formula	space group	theory	remark	relative energy E_rel (reference: Pnma structure) [meV per atom]
hexagonal VS	P6_3mc, no. 186	vdW-DF-cx	doubtful: it includes the strain energy of another functional's geometry	565.1